First-principles data

According to r2SCAN with independent particles and HSE06's gap, where absorption reaches 1 per μm, Ba₃Hf₂SbO₉ (space group P3m1) (remark: by direct transitions alone, 0.12 eV above the indirect gap) has a photon energy at which absorption reaches 1 per μm of 3.34 eV.
According to r2SCAN with independent particles and G0W0's gap, where absorption reaches 1 per μm, TiNbSbO₆ (space group C2) (gap: G0W0, wavelength: 589, thickness: 500) has a photon energy at which absorption reaches 1 per μm of 3.83 eV.
At the r2SCAN with independent particles and HSE06's gap, where absorption reaches 1 per μm level, Rb₄MgMoN₄ (space group I222) (remark: by direct transitions alone, 0.23 eV above the indirect gap) shows a photon energy at which absorption reaches 1 per μm of 3.06 eV.
At the r2SCAN+rVV10 with independent particles and HSE06's gap, where absorption reaches 1 per μm level, CdAlSbS (space group R3m) (remark: 1.01 eV above the gap) shows a photon energy at which absorption reaches 1 per μm of 2.06 eV.
According to r2SCAN with independent particles and G0W0's gap, where absorption reaches 1 per μm, BaGaSnH (space group P3̄m1) (remark: by direct transitions alone, 0.13 eV above the indirect gap) has a photon energy at which absorption reaches 1 per μm of 0.70 eV.
According to an independent-particle absorption spectrum (r2SCAN+rVV10, shifted to HSE06's gap), AgSiF₅ (space group I4̄) (remark: by direct transitions alone, 0.97 eV above the indirect gap) has a photon energy at which absorption reaches 1 per μm of 5.95 eV.
According to r2SCAN with independent particles and HSE06's gap, where absorption reaches 1 per μm, SnF₃ (space group Fm3̄m) (remark: by direct transitions alone, 0.56 eV above the indirect gap) has a photon energy at which absorption reaches 1 per μm of 4.70 eV.
According to r2SCAN with independent particles and HSE06's gap, where absorption reaches 1 per μm, LuGaS₂ (space group R3m) (remark: by direct transitions alone, 1.27 eV above the indirect gap) has a photon energy at which absorption reaches 1 per μm of 2.98 eV.
According to r2SCAN+rVV10 with independent particles and r2SCAN+rVV10's gap, where absorption reaches 1 per μm, tin hypothiodiphosphate (space group R3̄) (remark: by direct transitions alone, 0.42 eV above the indirect gap) has a photon energy at which absorption reaches 1 per μm of 2.08 eV.
At the r2SCAN with independent particles and HSE06's gap, where absorption reaches 1 per μm level, K₄CaZnSe₄ (space group I222) (remark: by direct transitions alone, 0.17 eV above the indirect gap) shows a photon energy at which absorption reaches 1 per μm of 3.31 eV.
According to r2SCAN+rVV10 with independent particles and G0W0's gap, where absorption reaches 1 per μm, CaLa2GeCl4 (space group R-3m) (remark: by direct transitions alone, 0.26 eV above the indirect gap) has a photon energy at which absorption reaches 1 per μm of 1.44 eV.
According to r2SCAN with independent particles and HSE06's gap, where absorption reaches 1 per μm, chalcopyrite CaGeN₂ has a photon energy at which absorption reaches 1 per μm of 4.10 eV.